DFT results

DFT-PBEsol predicts that a neutral missing K atom (site 2 of 2) in Fischer's salt (CoK3N6O12) (supercell of 44 atoms) has a net spin moment of the cell of 1 μB and a largest spin moment on one atom of 0.031 μB.

mTASK gives N substituting for O (5-fold site) in SrTiO3 (space group Imma) (4.17% N) a net spin moment of the cell of 1 μB and a largest spin moment on one atom of 0.604 μB.

BEEF-vdW gives a Fe-on-Sn substitution in SnS2 (space group Fd-3m) (doped with 25% iron) a net spin moment of the cell of 2 μB and a largest spin moment on one atom of 1.812 μB.

r2SCAN+rVV10 gives an As-on-Al substitution in τ-AlMn (space group P4/mmm) (on 1 of 16 sublattice sites) (remark: doubtful) a net spin moment of the cell of 42.37 μB.

r2SCAN0 predicts that neutral Li at an interstitial site in Pt2SnZrS8 (space group P3m1) (supercell of 36 atoms) (remark: doubtful) has a net spin moment of the cell of 0.500 μB and a largest spin moment on one atom of 0.135 μB.

DFT-r2SCAN predicts that a Mo-on-Mg substitution (site 2 of 2) in clinopyroxene MgGeO3 (space group C2/c) (doped with 12.5% molybdenum) (remark: doubtful: the moment doesn't fit the electron count, so bands are partly filled on this k-mesh) has a net spin moment of the cell of 2.963 μB and a largest spin moment on one atom of 1.944 μB.

DFT-r2SCAN predicts that a neutral O vacancy (next to 1 Bi, 1 In and 1 Ir) in IrIn2BiO8 (space group Cmmm) (24-atom cell) (remark: not the ground state) has a net spin moment of the cell of 4 μB and a largest spin moment on one atom of 0.932 μB.

DFT-r2SCAN gives a P-on-O substitution (site 3 of 8) in triclinic TaBiO4 (on 1 of 16 sublattice sites) a net spin moment of the cell of 1 μB and a largest spin moment on one atom of 0.539 μB.